First-principles data

formula & symmetry & system & functional & remark & result \\
\hline
AlTi$_{2}$N & P6$_{3}$/mmc, hexagonal & cobalt-on-aluminum substitution & RPBE on r2SCAN geometries & not checked against measurements & solution energy (against bulk Co and bulk Al) 1.11 eV \\
NiAl & Pm-3m & Li on Al's site & RPBE on r2SCAN geometries & not checked against measurements & solution energy (against bulk Li and bulk Al) 0.92 eV \\
Cu & Fm-3m, cubic & vacancy-trapped hydrogen, H adjacent to 5 Cu, relative to the vacancy-free host and H$_{2}$ gas & PBEsol on rescaled r2SCAN geometries & not checked against measurements & solution energy (without zero-point energy) 1.26 eV; solution energy (with zero-point energy from r2SCAN) 1.27 eV \\
TiRu & Pm-3m, cubic & tungsten-on-titanium substitution & PBEsol on r2SCAN geometries & not checked against measurements & solution energy (against bulk W and bulk Ti) 1.75 eV \\
amorphous silicon oxycarbide with 9% C and no H (modelled as Si42C10O64) & - & one Ar atom, at one cell's lowest site, centred 3.38 Å from the nearest atom of the undisturbed glass, closest contact Ar to O 3.39 Å & r2SCAN on r2SCAN+rVV10 geometries & not checked against measurements; the glass is a bond-switching model & solution energy (from the free gas, negative if bound) -0.08 eV \\
Ti & P63/mmc & N trapped at a vacancy, N next to 6 Ti, including the vacancy's formation, N taken from NH3 with release of H2 & DFT (r2SCAN) & not checked against measurements; a site further from the vacancy may bind it more & solution energy (without zero-point energy) -0.78 eV; solution energy (with zero-point energy) -1.20 eV \\
methyl-terminated OSG (SiCOH) with Me/Si = 1.0 (Si$_{22}$C$_{22}$O$_{33}$H$_{66}$ cell) & - & one Xe atom, most stable location in one simulation box, center-to-nearest-atom distance in undisturbed glass: 1.97 Å, shortest contact: Xe···H 3.03 Å & r2SCAN+rVV10 & not checked against measurements; the glass is a bond-switching model & solution energy (from the free gas, negative if bound) -0.21 eV; zero-point correction to the solution energy 0.01 eV \\
NiSi & Pnma, orthorhombic & yttrium-on-silicon substitution & RPBE on r2SCAN geometries & not checked against measurements & solution energy (against bulk Y and bulk Si) 1.05 eV \\
TaSi$_{2}$ & P6$_{2}$22, hexagonal & sodium-on-tantalum substitution & DFT (r2SCAN) & not checked against measurements & solution energy (against bulk Na and bulk Ta) 3.94 eV \\
TaN & P-6m2 & C trapped at a vacancy of Ta, C next to 1 N, host N displaced off the lattice sites, including the vacancy's formation, C taken from diamond, removed Ta referred to the pure element & RPBE on rescaled r2SCAN geometries & not checked against measurements & solution energy (without zero-point energy) 5.83 eV \\
an extra Cu atom in amorphous Hf2Si2O5N2 & - & charge -1, Fermi level at mid-gap, mean over cells' lowest sites & HSE06 on r2SCAN geometries & not checked against measurements; a learned potential made the glass & solution energy (against a free Cu atom) -0.51 eV \\
GeS$_{2}$ (amorphous) & - & one He atom, most stable location in one simulation box, center-to-nearest-atom distance in undisturbed glass: 3.11 Å, shortest contact: He···S 3.15 Å & r2SCAN+rVV10 & not checked against measurements; a learned potential made the glass & solution energy (from the free gas, negative if bound) 0.00 eV; zero-point correction to the solution energy 0.02 eV \\
P2O5-SiO2 glass with an atomic ratio Si:P of 8:1 (model composition Si$_{32}$P$_{4}$O$_{74}$) & - & one CO molecule, deepest energy well in a single cell, centered 3.05 Å from the closest atom of the undisturbed matrix, with a closest O–O contact of 3.08 Å & r2SCAN on r2SCAN+rVV10 geometries & not checked against measurements; the glass is a bond-switching model & solution energy (from the free gas, negative if bound) -0.06 eV \\
amorphous SiOCN with 11% H (modelled as Si40O40N18C10H14) & - & one HF molecule, at one cell's lowest site, centred 1.89 Å from the nearest atom of the undisturbed glass, closest contact H to O 1.56 Å & PBE0-D3(BJ) on r2SCAN+rVV10 geometries & not checked against measurements; the glass is a bond-switching model; for the intact gas, which may also react with the glass & solution energy (from the free gas, negative if bound) -0.68 eV \\
CoSi$_{2}$ & Fm-3m, cubic & titanium in an interstitial position & PBEsol on r2SCAN geometries & not checked against measurements & solution energy (against bulk Ti) -1.19 eV \\
Ni$_{2}$Si & Pnma, orthorhombic & one O atom captured by the Si monovacancy, O neighboring 1 Si and 4 Ni, vacancy creation included, reference states: O$_{2}$(g) for added O, elemental silicon for removed Si & DFT (r2SCAN) & not checked against measurements & solution energy (without zero-point energy) 1.39 eV; solution energy (with zero-point energy) 1.43 eV \\
TiSi$_{2}$ & Fddd, orthorhombic & nickel-on-titanium substitution, chemical-potential range limited by precipitation of the pure elements or by vacancies forming spontaneously, without other compounds as competing phases & optB86b-vdW on r2SCAN geometries & not checked against measurements & solution energy (Ti-rich, Ni from bulk Ni) 2.08 eV; solution energy (Si-rich, Ni from bulk Ni) 0.43 eV \\
amorphous organosilicate dielectric (SiCOH) averaging 0.33 methyl groups per silicon atom (simulated as Si$_{30}$C$_{10}$O$_{55}$H$_{30}$) & - & one H2O molecule, most stable location in one simulation box, center-to-nearest-atom distance in undisturbed glass: 2.31 Å, shortest contact: H···O 1.99 Å & r2SCAN on r2SCAN+rVV10 geometries & not checked against measurements; the glass is a bond-switching model & solution energy (from the free gas, negative if bound) -0.32 eV \\
Al$_{3}$Ti & I4/mmm, tetragonal & iridium-on-titanium substitution & optB86b-vdW on r2SCAN geometries & not checked against measurements & solution energy (against bulk Ir and bulk Ti) 0.17 eV \\
an extra Ir atom in fluorosilicate glass (SiOF) with 7% F & - & charge +1, Fermi level at mid-gap, mean over cells' lowest sites & DD-PBE0 on r2SCAN geometries & not checked against measurements; the glass is a bond-switching model & solution energy (against a free Ir atom) -1.25 eV \\
one extra Ge atom in 7% F fluorosilicate glass (SiOF) & - & charge state 0, averaged over the lowest-energy site in each cell & HSE06 on r2SCAN geometries & not checked against measurements; the glass is a bond-switching model & solution energy (against a free Ge atom) -0.60 eV \\
amorphous Si$_{3}$N$_{4}$ with one added Rh atom & - & charge +2, Fermi level at the gap centre, ⟨lowest-energy site⟩ averaged over the simulation cells & HSE06 on r2SCAN geometries & not checked against measurements; a learned potential made the glass; the guest binds to a flaw of the glass in some cells & solution energy (against a free Rh atom) -1.49 eV \\
AlTiN$_{2}$ & I4$_{1}$/amd, tetragonal & copper in an interstitial position, ordered phase of the alloy & RPBE on r2SCAN geometries & not checked against measurements & solution energy (against bulk Cu) 7.39 eV \\
amorphous Ti$_{42}$Si$_{8}$N$_{50}$ with one added Mg atom & - & relaxed from the largest voids, site-averaged & RPBE on r2SCAN geometries & not checked against measurements; a learned potential made the glass & solution energy (against bulk Mg) -0.27 eV \\